We ran EAM (force field) on tetragonal TiNi₂Al₅ in I4/mmm (remark: doubtful: it relaxed to a cell whose proportions differ from the given one's by over 8%) and found that its shear modulus (VRH average) is 31.20 GPa, its Hill-averaged Young's modulus is 81.72 GPa, its elastic stiffness constant C11 is 113.3 GPa, its elastic stiffness constant C12 is 63.50 GPa, its elastic stiffness constant C13 is 58.14 GPa and its elastic stiffness constant C33 is 76.32 GPa.

We ran SevenNet-0 (machine-learned potential) on cubic V₆SnPb in Pm3̄ and found that its shear modulus (VRH average) is 41.65 GPa, its Hill-averaged Young's modulus is 114.1 GPa, its elastic stiffness constant C11 is 216.9 GPa, its elastic stiffness constant C12 is 109.8 GPa, its elastic stiffness constant C44 is 35.17 GPa and its ν (Hill average) is 0.369.

When VCu7 in Fm-3m is calculated with MACE-MPA-0 (machine-learned potential), the shear modulus (VRH average) is 50.75 GPa, the Hill-averaged Young's modulus is 134.8 GPa, the elastic stiffness constant C11 is 162.3 GPa, the elastic stiffness constant C12 is 115.3 GPa, the elastic stiffness constant C44 is 84.39 GPa and the ν (Hill average) is 0.328.

When orthorhombic Ag₂MgI₄ in Cmmm is calculated with r²SCAN, the shear modulus (VRH average) is 9.95 GPa, the Hill-averaged Young's modulus is 26.60 GPa, the ν (Hill average) is 0.337, the polycrystalline P-wave velocity is 2.712 km s⁻¹ and the polycrystalline transverse sound velocity is 1.346 km s⁻¹.

We ran SevenNet-0 (machine-learned potential) on cubic Ti₆Al₂O in Fm3̄m (fixed Ti₆In₂O cell) and found that its shear modulus (VRH average) is 26.64 GPa, its Hill-averaged Young's modulus is 73.33 GPa, its elastic stiffness constant C11 is 119.4 GPa, its elastic stiffness constant C12 is 88.47 GPa, its elastic stiffness constant C44 is 38.31 GPa and its ν (Hill average) is 0.376.

When cubic HfRh₃B in Pm3̄m is calculated with WC, the shear modulus (VRH average) is 111.5 GPa, the Hill-averaged Young's modulus is 290.5 GPa, the elastic stiffness constant C11 is 439.7 GPa, the elastic stiffness constant C12 is 148.1 GPa, the elastic stiffness constant C44 is 93.11 GPa and the ν (Hill average) is 0.303.

We ran MACE-MPA-0 (machine-learned potential) on Nb4TiC4 in I4/m and found that its shear modulus (VRH average) is 139.8 GPa, its Hill-averaged Young's modulus is 353.1 GPa, its elastic stiffness constant C11 is 422.6 GPa, its elastic stiffness constant C12 is 141.6 GPa, its elastic stiffness constant C13 is 139.3 GPa and its elastic stiffness constant C33 is 560.6 GPa.

We ran PET-OMat-S (machine-learned potential) on triclinic LiBaSbICl₅ in P1 and found that its shear modulus (VRH average) is 7.41 GPa, its Hill-averaged Young's modulus is 19.83 GPa, its ν (Hill average) is 0.337, its polycrystalline P-wave velocity is 3.032 km s⁻¹, its polycrystalline transverse sound velocity is 1.503 km s⁻¹ and its Debye temperature from elastic constants is 158.1 K.

We ran PET-OMat-S (machine-learned potential) on Co6PdCu in Pmm2 and found that its shear modulus (VRH average) is 75.97 GPa, its Hill-averaged Young's modulus is 199.3 GPa, its ν (Hill average) is 0.312, its polycrystalline P-wave velocity is 5.447 km s⁻¹, its polycrystalline transverse sound velocity is 2.848 km s⁻¹ and its Debye temperature from elastic constants is 419.0 K.

We ran PET-OMat-S (machine-learned potential) on rhombohedral Ru₂HfVN₄ in R3m and found that its shear modulus (VRH average) is 61.90 GPa, its Hill-averaged Young's modulus is 170.5 GPa, its elastic stiffness constant C11 is 449.5 GPa, its elastic stiffness constant C12 is 230.4 GPa, its elastic stiffness constant C13 is 140.6 GPa and its elastic stiffness constant C33 is 273.0 GPa.

We ran MACE-MPA-0 (machine-learned potential) on orthorhombic CdRu₂P in Cmcm (remark: doubtful: it relaxed to a cell whose proportions differ from the given one's by over 8%) and found that its shear modulus (VRH average) is 48.21 GPa, its Hill-averaged Young's modulus is 129.5 GPa, its ν (Hill average) is 0.344, its polycrystalline P-wave velocity is 4.659 km s⁻¹, its polycrystalline transverse sound velocity is 2.274 km s⁻¹ and its Debye temperature from elastic constants is 305.8 K.

When trigonal Nb₃MoAl₂B₂ in P3m1 is calculated with PET-OMat-S (machine-learned potential), the shear modulus (VRH average) is 94.78 GPa, the Hill-averaged Young's modulus is 236.4 GPa, the elastic stiffness constant C11 is 259.4 GPa, the elastic stiffness constant C12 is 95.57 GPa, the elastic stiffness constant C13 is 108.3 GPa and the elastic stiffness constant C33 is 261.0 GPa.

We ran PET-OMAD-S (machine-learned potential) on cubic Sn₃InN in Pm3̄m and found that its shear modulus (VRH average) is 3.45 GPa, its Hill-averaged Young's modulus is 10.17 GPa, its elastic stiffness constant C11 is 66.78 GPa, its elastic stiffness constant C12 is 63.21 GPa, its elastic stiffness constant C44 is 5.35 GPa and its ν (Hill average) is 0.474.

When Mn2Ru4SiGe in P4/mmm (on the lattice of Mn2Co4SiGe) is calculated with SevenNet-0 (machine-learned potential), the shear modulus (VRH average) is 82.36 GPa, the Hill-averaged Young's modulus is 232.7 GPa, the elastic stiffness constant C11 is 570.5 GPa, the elastic stiffness constant C12 is 351.8 GPa, the elastic stiffness constant C13 is 414.5 GPa and the elastic stiffness constant C33 is 510.7 GPa.

When tetragonal CdHg₃Te₄ in I4̄2m is calculated with r²SCAN, the shear modulus (VRH average) is 13.67 GPa, the Hill-averaged Young's modulus is 36.81 GPa, the elastic stiffness constant C11 is 50.42 GPa, the elastic stiffness constant C12 is 34.78 GPa, the elastic stiffness constant C13 is 34.82 GPa and the elastic stiffness constant C33 is 50.45 GPa.

When tetragonal Ag₄Ni₅ in I4/mmm is calculated with MACE-MPA-0 (machine-learned potential), the shear modulus (VRH average) is 38.09 GPa, the Hill-averaged Young's modulus is 102.9 GPa, the elastic stiffness constant C11 is 141.4 GPa, the elastic stiffness constant C12 is 93.63 GPa, the elastic stiffness constant C13 is 107.3 GPa and the elastic stiffness constant C33 is 138.8 GPa.